At the HSE06 level, Ge₇Si₄C (space group Cm) shows a density of states N(E) averaged over approximately E_F ± 0.4 eV of 0.039 states/eV per atom. According to r2SCAN, a neutral Y antisite on the La site (Y(La)) (site 1 of 3) in La₅Y₃S₈ (space group R3̄m) (32-atom simulation cell, with respect to the elemental phases) has an E_form of 0.16 eV. At the PBEsol level, CsICl₆ (space group R3̄m) shows a reciprocal of the direction-averaged inverse hole effective mass of 0.874 m_e, a Voigt–Reuss–Hill shear modulus of 3.24 GPa, a Young's modulus (Voigt–Reuss–Hill average) of 8.51 GPa, an elastic stiffness coefficient c11 of 10.63 GPa and an elastic stiffness coefficient c12 of 4.78 GPa. At the PBEsol level, the (11-20) surface of Ge5SSe3Te (space group R3m) (4.0 Å film) shows an ionization potential of 4.84 eV.